DFT results

* inverse spinel Mn2FeO4 (space group Imma): r2SCAN+U formation energy -1.92 eV/atom
* Ti4Mn4H (space group P4/mmm): r2SCAN formation energy -0.15 eV/atom
* VO2 (space group C2/m): r2SCAN formation energy -2.54 eV/atom [observed: VO2 (monoclinic, P21/c): formation enthalpy = -713.8 kJ/mol (298 K)]
* FeLi2O3 (space group No. 9): HSE06 formation energy -1.75 eV/atom
* BaCo2P4 (space group I4/mmm): r2SCAN formation energy -0.68 eV/atom
* AuLiPtZn (space group No. 139): r2SCAN+rVV10 formation energy -0.53 eV/atom
* AgAuF4 (space group I4/mcm): PBE formation energy -1.12 eV/atom
* IrNi2Ta (space group No. 63): r2SCAN formation energy -0.50 eV/atom